CsKHfF6 (space group P312) by DFT (PBEsol) => effective mass of electrons 0.59 m₀